We ran DD-PBE0 on HSE06 geometries on the N–B complex (N_C–B_C) in 4H-SiC (4H polytype, charge +1, spin 1/2, on the hexagonal site of C and the quasi-cubic site of C, about C1 symmetry, nucleus: Si with 3 C at 1.87 to 1.91 Å and 1 B at 1.98 Å, 1.98 Å from the atom with the most spin) and found that its N↑ − N↓ in the atom's Voronoi cell is 0.049 electrons.
When a W dopant on a Hf site (W_Hf) in monoclinic HfO2 (space group P21/c) (charge -1, spin 3/2, about C1 symmetry, nucleus: Hf with 7 O at 2.04 to 2.24 Å, 3.41 Å from the atom with the most spin) is calculated with PBEsol on HSE06 geometries, the N↑ − N↓ in the atom's Voronoi cell is 0.011 electrons.
We ran HSE06 on the Cu–C complex (Cu_i–C_Si) in α-quartz SiO2 (space group P3221) (charge +2, spin 1/2, about C1 symmetry, nucleus: Si with 4 O at 1.59 to 1.68 Å and 1 Cu at 2.61 Å, 2.61 Å from the atom with the most spin) and found that its N↑ − N↓ in the atom's Voronoi cell is 0.000 electrons, its atomic s spin population ρs (PAW sphere) is -0.001 electrons and its p-orbital spin population in the atom's PAW sphere is -0.001 electrons.
We ran r²SCAN on HSE06 geometries on the Zn–Sn complex (Zn_Si–Sn_Si) in c-Si (charge -1, spin 1/2, about C3v symmetry, nucleus: Si with 4 Si at 2.35 to 2.36 Å, 7.67 Å from the atom with the most spin, mean of 3 alike) and found that its N↑ − N↓ in the atom's Voronoi cell is 0.014 electrons.
When a P dopant on a Si site (P_Si) in β-Si3N4 (space group P63/m) (charge 0, spin 1/2, about C1 symmetry, nucleus: P with 4 N at 1.67 to 1.81 Å, part of the defect and with the most spin) is calculated with HSE06 (remark: this charge is never the stable one), the N↑ − N↓ in the atom's Voronoi cell is 0.380 electrons, the atomic s spin population ρs (PAW sphere) is 0.034 electrons, the p-orbital spin population in the atom's PAW sphere is 0.150 electrons and the integrated d spin density inside the atomic PAW sphere is 0.072 electrons.
When the vacancy–vacancy complex (V_Si–V_Ge) in zinc-blende Si0.5Ge0.5 (an ordered alloy, charge -2, spin 1, about Cs symmetry, nucleus: Si with 3 Ge at 2.41 to 2.51 Å, 4.33 Å from the atom with the most spin, mean of 2 alike) is calculated with HSE06, the N↑ − N↓ in the atom's Voronoi cell is 0.027 electrons, the atomic s spin population ρs (PAW sphere) is 0.004 electrons and the p-orbital spin population in the atom's PAW sphere is 0.008 electrons.